According to optB88-vdW, Sc₂Ge₂Te₅ (P3̄m1) has a calculated lowest direct bandgap of 0.774 eV.
According to PBE+D3(BJ), ordered ScTe₀.₅Se₀.₅ (P3m1) (biaxial ε_∥ = +0.8%, (0001) plane) has a strain energy of 0.793 meV per atom and an average in-plane stress (tensile positive) of 0.726 GPa.
At the HSE06 level, Sn₂CO₂ (I4̄m2) (at 3 GPa) shows a calculated lowest direct bandgap of 1.491 eV.
At the PBE level, InB7N8 (P-6m2) (remark: doubtful) shows a mean density of states in a window of roughly ±0.4 eV centred on E_F of 0.057 states/eV per atom.
At the PBE level, Ta2Fe3Ga (P63/mmc) shows a mean density of states in a window of roughly ±0.4 eV centred on E_F of 0.844 states/eV per atom, a DOS spin polarization near E_F of 15.20 % and a largest local spin magnetic moment μ_spin of 1.616 μB.
At the PBE0@PBE level, Ge₂SbAsTe₅ (P3m1) (under biaxial strain of +1% in the (0001) plane, other dimensions fixed) shows a calculated lowest direct bandgap of 1.090 eV.
According to HSE06, AgO₄I (I4̄2m) (biaxial ε_∥ = -0.5%, (001) plane) has a calculated lowest direct bandgap of 2.336 eV.
According to PW91, ordered Hf₀.₂Ti₀.₈Se₂ (P3̄m1) (under biaxial strain of +2.4% in the (0001) plane, other dimensions fixed) has a mean density of states in a window of roughly ±0.4 eV centred on E_F of 0.291 states/eV per atom.
At the PBE+U level, Cs₂Ni₄O₇ (P3̄1m) shows a length of lattice vector a of 5.421 Å and a cell length c of 6.967 Å.
According to PW91, RuCuZn₄ (P6/mmm) has a mean density of states in a window of roughly ±0.2 eV centred on E_F of 0.426 states/eV per atom.
According to r2SCAN, NaAsNBr (R3m) has a calculated density of 4.627 g cm⁻³, a ⟨d_NN⟩ of 2.426 Å, a length of lattice vector a of 3.399 Å, a cell length c of 20.65 Å and an avg. NN distance at the Br site (6 neighbors) of 2.908 Å.
According to LDA, Ag (Fm-3m) has a bulk modulus B_0 of 135 GPa. Measurements on it find a bulk modulus of 105 GPa (adiabatic).
According to PBEsol, CsLuC2O6 (C2/c) (+2% uniaxial strain along [100], other dimensions held) has a strain energy of 1.271 meV per atom and a uniaxial stress (tension positive) of 1.769 GPa.
At the PBEsol level, TiRu (Pm3̄m) (at 3 GPa) shows a calculated density of 8.869 g cm⁻³, a ⟨d_NN⟩ of 2.626 Å and an avg. NN distance at the Ti site (14 neighbors) of 2.800 Å.
At the GLLB-SC level, cadmium(II) sulfide (CdS) (P6₃mc) shows a m_e* of 0.17 m_e. Experimentally, CdS (wurtzite, zincblende) has an electron mass of 0.21 m_e (300 K).
At the PBE level, Ba2SrTi3O9 (Cmmm) (at 16 GPa) shows a cell volume per atom of 11.8 Å³ per atom.